{"compound": "monoclinic titanium(III) metaphosphate", "space_group": "Cc", "method": "HSE06", "computed band gap [eV]": 3.05}